First-principles data

formula & space group & case & method & remark & result \\
\hline
α-quartz silicon dioxide & #154 & copper incorporated on the silicon sublattice (Cu_Si), charge -1, spin 1, about C2 symmetry, nucleus: O with 1 Si at 1.58 Å and 1 Cu at 1.81 Å, 1.81 Å from the atom with the most spin, mean of 2 alike & r2SCAN on HSE06 geometries & in a test radical the isotropic part was over 25% off the all-electron value & isotropic ¹⁷O hyperfine coupling a -19.6 MHz; axial ¹⁷O hyperfine coupling b (A∥ = a + 2b) -10.4 MHz \\
monoclinic HfO2 & P21/c & interstitial Mo, charge -1, spin 1/2, about C1 symmetry, nucleus: O with 4 Hf at 2.12 to 2.33 Å and 1 Mo at 2.36 Å, 2.36 Å from the atom with the most spin & DD-PBE0 on HSE06 geometries & - & isotropic ¹⁷O hyperfine coupling a -14.4 MHz; axial ¹⁷O hyperfine coupling b (A∥ = a + 2b) 1.06 MHz; quadrupole coupling eQVzz/h of ¹⁷O -1.53 MHz; net spin on the atom (in its Voronoi cell) 0.029 electrons \\